DFT results

An O atom (bonded to 2 In, 1 Ga and 1 Zn; 3.85 Å from the defect) at interstitial H (charge +1; as a hydroxyl; nearest metals Zn at 2.5 Å, Zn at 2.5 Å, Zn at 2.5 Å, Ga at 3.2 Å and Ga at 3.2 Å) in a-InGaZnO (In:Ga:Zn = 1:2:1) was studied in LAK on r²SCAN geometries (remark: such values missed their lab check; a learned potential made the glass; the sign means little, as η is near 1), where its ¹⁷O C_Q equals 1.60 MHz.
Within RPBE, O(ads) on H-precovered Co(0001) (fcc-site H, θ_H = 1 ML) (surface coverage 1.19 /nm²) (remark: not checked against measurements; at best metastable, as a reacted form is lower in r2SCAN+rVV10; a bond of the surface opens) is found to have an electronic adsorption energy ΔE_ads, exothermic negative of -3.80 eV and an E(adsorbate/surface) − E(surface) − ½E(O2) of -0.90 eV.
Within r²SCAN+rVV10, the ligand transfer F* + SiHCl(CH3)2 → H* + SiFCl(CH3)2, which hands H to a top Al atom (originally bonded to 3 O and 3 F) on surface-fluorinated α-Al2O3(0001), 15.3 F nm⁻² (simulation cell with a 1.37 nm² cross-section parallel to the surface) is found to have a Bader charge on the reacting F atom in the transition state of -0.92 e, a Bader charge on the reacting Si atom in the transition state of 3.02 e and a Bader charge on the reacting H atom in the transition state of -0.71 e.
Within a collision-limit estimate on ωB97M(2)//PBE0-D3(BJ), the gas-phase reaction Ge(SiMe3)Cl3 → GeCl3 + SiMe3 (remark: not checked against measurements) is found to have a log10 of an upper bound on the high-pressure rate constant in s⁻¹ at 200 °C of -17.7, a log10 of an upper bound on the high-pressure rate constant in s⁻¹ at 300 °C of -11.2 and a log10 of an upper bound on the high-pressure rate constant in s⁻¹ at 400 °C of -6.6.
Zn adatom on free-standing 1H-MoS2 monolayer with a MoS_6 vacancy, one Mo removed with all six nearest S was studied in HSE06+rVV10 on r²SCAN+rVV10 geometries (remark: the same calculation in r2SCAN+rVV10 missed its lab check; the empty opening is metastable), where its E_ads at the most favorable site, referenced to the isolated atom, positive for binding equals 3.92 eV and its energy at the most stable site relative to an adatom on the pristine sheet equals -3.71 eV.
The reaction O-H* + BMe3 → O-BMe2* + CH4 (first ligand exchange) on α-cristobalite SiO2(101) with 4.9 single silanols per nm² (1.63 nm² cell) was studied in r²SCAN+rVV10 (remark: not checked against measurements), where its adsorption energy E_ads of the reactant (negative = exothermic) equals -0.40 eV, its reaction energy after byproduct desorption, relative to the separated reactants equals -1.53 eV, its energy of the adsorbed products relative to the separated reactants, prior to desorption equals -1.69 eV and its volatile by-product desorption energy equals 0.16 eV.
the reaction Al(CH3)3Cl* → Al(CH3)2Cl* + CH3* on Rh(111) was studied in RPBE//rev-vdW-DF2 (remark: a pose with a barely broken bond is lower; an earlier saddle may be higher), where its forward activation barrier from the adsorbed reactant equals 0.12 eV.
ZrPtAl (P-62m) (r2SCAN structure) was studied in r²SCAN + Boltzmann transport with a constant mean free path (remark: this method missed its lab check; so anisotropic that a polycrystal's value can lie far from the mean), where its apparent carrier density 1/(e·abs(⟨R_H⟩)) at 295 K equals 0.975 ×10²² cm⁻³ and its Hall-effect mobility at 295 K per nm of carrier mean free path equals 3.75 cm²/Vs.
Within LAK + defect scattering theory, Nb_Ta in tantalum metal (Ta) (No. 229) (remark: spin-orbit coupling would change it) is found to have a Δρ_0/c in the dilute limit of 0.254 μΩ cm per at.%.
Sb substituting for one Ta atom at a depth of 0.8 Å in Si-terminated TaSi2(10-12) (Sb shifts off the site during geometry optimization) was studied in rev-vdW-DF2 (remark: metastable, as the impurity lies lower away from the site), where its vertical offset of Sb above the highest atoms of the clean substrate equals 1.19 Å, its Sb displacement from the ideal lattice site equals 1.99 Å, its Sb–Si NN distance equals 2.70 Å, its partial charge on Sb from Bader analysis equals 0.09 e and its greatest distance moved by a host atom equals 0.64 Å.
Gd,Ti-codoped polar orthorhombic (Pca2_1) Hf0.5Zr0.5O2 with Gd on 12.5% and Ti on 6.25% of the cation sites and compensating vacancies on 3.12% of the O sites (cell and ions relaxed to zero stress, single Hf13Zr13Gd4Ti2O62 SQS cell) was studied in PBEsol (remark: not checked against measurements; the polar phase is strongly distorted), where its tr(ε_∞)/3 equals 5.29.
Within RPBE//rev-vdW-DF2, an adlayer of CHC on Si-terminated C49-TiSi2(021) (axes a < c < b) (1.36 nm² cell) (remark: not checked against measurements; the surface itself rearranges) is found to have an average formation energy per adsorbate at a coverage of 5.2 nm⁻², relative to gas-phase CH4 and H2 of 3.38 eV, an average formation energy per adsorbate at a coverage of 7.4 nm⁻², relative to gas-phase CH4 and H2 of 3.59 eV, an average formation energy per adsorbate at a coverage of 8.1 nm⁻², relative to gas-phase CH4 and H2 of 3.67 eV, an average formation energy per adsorbate at a coverage of 8.8 nm⁻², relative to gas-phase CH4 and H2 of 3.72 eV, an average formation energy per adsorbate at a coverage of 11.1 nm⁻², relative to gas-phase CH4 and H2 of 3.85 eV and an average formation energy per adsorbate at a coverage of 14.7 nm⁻², relative to gas-phase CH4 and H2 of 4.28 eV.
Within rev-vdW-DF2, ring-C5 adsorbed on Mo(321) (ring-C5: a ring of bare carbon atoms) is found to have a shortest interfacial C–Mo bond, adsorbate C to surface Mo of 2.15 Å and a longest C–C bond in the adsorbed species of 1.52 Å.
Within LAK on r²SCAN geometries, a Ga atom (bonded to 4 O; 3.03 Å from the defect) at interstitial H (charge +1; as a hydroxyl; nearest metals In at 2.6 Å, In at 2.7 Å, Ga at 3.0 Å, Ga at 3.1 Å and Zn at 3.1 Å) in a-InGaZnO4 at a low density of 5.24 g/cm³ (remark: such values missed their lab check; a learned potential made the glass) is found to have a ⁷¹Ga quadrupolar coupling constant C_Q of -15.6 MHz.
The band of the bend of OH bonded to two Hf (the 3rd highest in wavenumber of 5 such; 4 modes per cell) at the reacting site after the step O-H* + HfCl4 → O-HfCl3* + HCl on hydroxylated (001) surface of monoclinic HfO2 with 7.6 bridging OH groups per nm² (cell covering 1.1 square nanometres) was studied in r²SCAN+rVV10 (remark: such values missed their lab check in r2SCAN+rVV10; the product may have lower forms), where its minimum harmonic wavenumber among the band's modes equals 747 cm^-1, its harmonic vibrational frequency of the band's highest mode equals 779 cm^-1, its vibrational wavenumber (harmonic, probing field normal to the surface) equals 747 cm^-1 and its harmonic wavenumber for an electric field parallel to the surface equals 753 cm^-1.
Within LDA, Hf-doped wurtzite Al0.75Sc0.25N with Hf on 6.25% of cation sites and charge-compensating vacancies on 2.08% of cation sites ((0001) film, -1% epitaxial strain, one Al32Sc12Hf3N48 SQS supercell) (remark: not checked against measurements) is found to have a piezoelectrically stiffened longitudinal sound velocity along the c axis of 8.22 km/s.